Computed values

Crystal & Symmetry & Theory & Result \\
\hline
Ta$_{3}$Nb$_{2}$W$_{3}$ & Immm & r2SCAN & ħω_p (intraband, unscreened) 7.13 eV; minimum unscreened plasma energy over polarizations 6.23 eV; first (lowest) plasmon energy 14.53 eV; −ε′/ε″ (633 nm) 0.07; solar absorptance at zero transmittance 34 %; luminous transmittance T$_{lum}$ for a 10 nm thin film 21 % \\
Fe$_{2}$Ni$_{3}$Pt$_{3}$ & Pmmm & r2SCAN & mean Bader charge on iron atoms 0.83 e; mean Bader charge on nickel atoms 0.16 e; mean Bader charge on platinum atoms -0.71 e \\